* TiY2Te4 [No. 12]: HSE06 hybrid DFT calculated direct band gap 1.46 eV, calculated band gap in the presence of spin-orbit coupling 1.08 eV
* Pu2PON [No. 156]: HSE06 hybrid DFT calculated direct band gap 0.48 eV
* Cr3InSe3 [No. 176]: r2SCAN meta-GGA calculated direct band gap 0.71 eV
* monoclinic TiBr4: HSE06 hybrid DFT calculated direct band gap 3.80 eV, calculated band gap in the presence of spin-orbit coupling 3.71 eV
* GaNaPH [No. 156]: HSE06 hybrid DFT calculated direct band gap 3.14 eV, calculated band gap in the presence of spin-orbit coupling 2.60 eV
* Li2CrAsO7C [No. 11]: HSE06 hybrid DFT calculated direct band gap 4.91 eV
* Co2NiBaCl8 [No. 147]: HSE06 hybrid DFT calculated direct band gap 4.39 eV
* Pb2SrO2Br2 [No. 12]: HSE06 hybrid DFT calculated direct band gap 3.41 eV, calculated band gap in the presence of spin-orbit coupling 3.27 eV, calculated minimum direct band gap with spin-orbit coupling 3.29 eV